Computed values

Formula, Space group, Case, Theory, Remark, Work function [eV]
hexagonal Ca₆AuSb₂(101̄0) surface, P6̄2m, 14.2 Å film, DFT (PBEsol), -, 2.8
hexagonal LaNiGa(112̄0) surface, P6₃/mmc, 6.4 Å film, DFT (r2SCAN), -, 3.4
monoclinic WSnS₄, Cm, "nanosheet, 3 layers", DFT-LDA, doubtful, 6.1
Sr5Mg, -, "(10-10) film, about 12 Å thick ({11-20} on the underlying hexagonal axes), with Ba for the outermost Sr", DFT-LDA, -, 0.9
tetragonal Zr₅Ru₄Cu(101) surface, P4/mmm, 12.6 Å film, r2SCAN+SOC, -, 3.7
trigonal Co₂AgAl(112̄0) surface, P3m1, 4.0 Å film, hybrid DFT (HSE06), doubtful, 4.3
tetragonal PtAuAgZn(110) surface, P4mm, 8.1 Å film, DFT (PBEsol), -, 4.8
tetragonal Hf₃Zn₂In(101) surface, P4/mmm, 11.7 Å film, hybrid DFT (HSE06), -, 4.0
tetragonal FeNi₆(100) surface, I4/mmm, 4.9 Å film, DFT (PBEsol), -, 4.5
Sc2AsS, R-3m, "(11-20) surface, 3.7 Å film", r2SCAN+D3(BJ)-ATM, -, 3.3
orthorhombic ScZr₂Co(100) surface, Pnma, 15.4 Å film, DFT-LDA, -, 3.7
LaNiCuGa, R3m, "(11-20) surface, 6.3 Å film", MS-B86bl, -, 3.3
Ac4CoCl5, Immm, "(100) surface, 6.0 Å film", r2SCAN+rVV10, -, 2.5
orthorhombic Sc₃RhCo₂Ge₃(010) surface, Amm2, 5.5 Å film, r2SCAN+rVV10, -, 3.5
monoclinic Mo₂PtPd₆(100) surface, C2/m, 11.0 Å film, TM, -, 4.5
tetragonal Rh₂AgZn₃(101) surface, P4/mmm, 11.5 Å film, WC, -, 3.9
monoclinic ZrTiSb₂(001) surface, P2₁, 11.0 Å film, DFT (PBEsol), -, 3.9
tetragonal IrPt₈(001) surface, I4/mmm, 7.8 Å film, DFT-LDA, -, 5.8
tetragonal Ni₃Si(100) surface, I4/mmm, 7.0 Å film, r2SCAN+rVV10, -, 4.8
tetragonal Ag₃Te₂(001) surface, P4̄2₁m, 10.2 Å film, BLYP, -, 4.7
BaSr, -, "(001)-cut slab, about 10 Å thick", DFT (PBEsol), -, 2.5
rhombohedral Ti₂Pt₃Zn₂(101̄1) surface, R3̄m, 11.2 Å film, DFT-LDA, -, 3.6
orthorhombic YCoAl₂(001) surface, Cmcm, 10.5 Å film, WC, -, 3.8
BaNiCu2, R-3m, "(11-20) surface, 6.2 Å film", BLYP, -, 2.0